DFT results

ScYN₂ (R-3m)
functional: DFT-PBEsol
ΔHf: -1.9 eV/atom

Si₈CGe₇ (Pm), substitutional gallium impurity at the silicon site (site 3 of 8), 1 in 16
functional: r2SCAN+D3(BJ)
substitution energy E_sub: 0.5 eV

Al₄In₂P₃Sb₃ (P3m1), substitutional zinc impurity at the indium site (next to 3 P and 1 Sb), 1 in 8
functional: DFT-PBEsol
lattice parameter a: 4.160 Å
lattice constant c: 20.69 Å
avg. dopant–NN distance (4 neighbors): 2.458 Å
ΔV_atom/V_atom: -1.532 %

CrK₃H₆ (Fm-3m), neutral chromium self-interstitial, 40-atom cell
functional: EV93
M_tot per cell: 18.02 μ_B
highest spin magnetic moment among all atomic sites: 3.863 μ_B

β-gallium(III) selenide, substitutional iodine impurity at the selenium site (site 2 of 3), 1 in 30
functional: DFT-r2SCAN
lattice parameter a: 6.764 Å
unit-cell parameter b: 11.86 Å
lattice constant c: 6.735 Å
avg. dopant–NN distance (3 neighbors): 2.793 Å
ΔV_atom/V_atom: 2.305 %

Sc₆As₂S (C2/m), (010) face, 3.7 Å film
functional: BEEF-vdW
remark: doubtful: it includes the strain energy of another functional's geometry
surface energy γ: 1.3 J m⁻²

CuNi₂Ru (P-6m2), (11-20) face, 3.8 Å film
functional: DFT-PBEsol
work function φ: 4.6 eV

Ga₂MgTe₄ (I-42m), (101) face, 10.7 Å film
functional: DFT-HSE06
electron affinity χ: 3.9 eV

EuAl3B4O12 (R32), S substituting for O (site 2 of 3), 1 in 24
functional: DFT-PBEsol
electronic density of states near the Fermi level (within about 0.4 eV): 0.461 states/eV per atom
spin polarisation in the vicinity of the Fermi level: 82.78 %
M_tot per cell: 12 μ_B
highest spin magnetic moment among all atomic sites: 6.161 μ_B

CsRbK2OI2 (I4mm), neutral Cs-on-Rb antisite, 35-atom cell, from the pure elements
functional: DFT-PBEsol
ΔEf: -0.1 eV

Ga₆P₂As₃Sb (Pmm2), neutral antimony antisite on the phosphorus site, 24-atom cell, from the pure elements
functional: DFT-r2SCAN
ΔEf: 0.9 eV

Pt3AuZn4 (P4/mmm)
functional: DFT-PBEsol
c33: 208.6 GPa
c44: 67.90 GPa
Poisson's ratio (Voigt–Reuss–Hill average): 0.359
polycrystalline P-wave velocity: 4.125 km s⁻¹
transverse wave speed cT in a polycrystalline solid: 1.933 km s⁻¹
Debye temperature from elastic constants: 266.9 K

KGdPdO3 (C2/m), (100) surface, 12.5 Å film
functional: DFT-PBEsol
mean nearest-neighbour (NN) spacing: 2.166 Å
slab thickness between the outermost nuclei: 10.45 Å
minimum nearest-neighbour distance: 1.955 Å

MgHgSe2 (Pmn21), I substituting for Se (next to 1 Hg and 3 Mg), 1 in 16
functional: BLYP
remark: doubtful: it includes the strain energy of another functional's geometry
substitution energy E_sub: 0.6 eV

PdTi₆Sb (Pm-3)
functional: LAK
remark: doubtful: it includes the strain energy of another functional's geometry
ΔHf: -0.3 eV/atom

Sc₃Zr₅Si (Fmm2)
functional: MS-B86bl
remark: doubtful: it includes the strain energy of another functional's geometry
energy relative to the composition-weighted average of Sc₈Si and Zr₈Si in their I4/mmm forms: 10.34 meV/atom

ordered Rb₀.₅Li₀.₅Br (Immm), (100) face, 10.7 Å film
functional: PBEsol+D3
VBM depth below vacuum: 5.9 eV

GaZnMg (C2/m), neutral missing gallium atom, 24-atom cell
functional: DFT-r2SCAN
remark: doubtful: a label or description may not fit the structure that was computed
electronic density of states near the Fermi level (within about 0.4 eV): 0.283 states/eV per atom

SnTi₃C (Cmcm), neutral tin antisite on the carbon site, 30-atom cell
functional: DFT-HSE06
remark: doubtful: the average over energy may be far from the value at the Fermi level itself, and can even change the other way
electronic density of states near the Fermi level (within about 0.4 eV): 0.472 states/eV per atom

Sn₄HfS₉Se (Cm), sheet, 1 layer
functional: MACE-MPA-0 (machine-learned potential)
remark: doubtful: it includes the strain energy of another functional's geometry
ΔHf: -0.6 eV/atom

Al₄Pd₃Ir (R3), substitutional platinum impurity at the iridium site, 1 in 4
functional: optB88-vdW
remark: doubtful: it includes the strain energy of another functional's geometry
substitution energy E_sub: -0.5 eV

SnGe2 (C2/m), (100) surface, 9.0 Å film, hydrogen-capped
functional: DFT-r2SCAN
slab thickness between the outermost non-H nuclei: 7.554 Å
closest contact distance among atoms other than hydrogen: 2.430 Å

AgLaSrS₂Te (Cmcm)
functional: DFT-PBEsol
calculated largest spacing between adjacent energy levels near the Fermi level: 1.052 eV
calculated HOMO-LUMO gap: 1.052 eV

Al₃Pt₂Ru₂Ti (P4mm), (110) face, 4.4 Å film
functional: DFT-r2SCAN
work function φ: 4.7 eV

Fe2As2TeSe (P-1)
functional: DFT-HSE06
average volume per atom: 17 A^3/atom

ZrLu₂O₅ (Cmcm), (010) face, 10.9 Å film
functional: rev-vdW-DF2
electron affinity χ: 3.6 eV

ZrYAs (P4/nmm), (100) face, 8.1 Å film
functional: DFT-HSE06
electronic density of states near the Fermi level (within about 0.2 eV): 0.848 states/eV per atom

CoAuF₆, neutral missing fluorine atom (site 2 of 3) in a sheet, 32-atom cell, from the pure elements
functional: DFT-PBEsol
ΔEf: 2.0 eV

AlB₂N₂P (I-4m2)
functional: DFT-r2SCAN
ΔHf: -0.7 eV/atom

platinum dibismuthide (PtBi₂) (Pnnm), (100) face, 11.2 Å film
functional: DFT-HSE06
remark: doubtful: it includes the strain energy of another functional's geometry
surface energy γ: 1.0 J m⁻²

Ni₄Zr₃Si₄ (Immm)
functional: DFT-r2SCAN
electronic density of states near the Fermi level (within about 0.4 eV): 0.381 states/eV per atom

FeCs₃Br₅ (I4/mcm)
functional: DFT-PBEsol
remark: doubtful
calculated largest spacing between adjacent energy levels near the Fermi level: 1.526 eV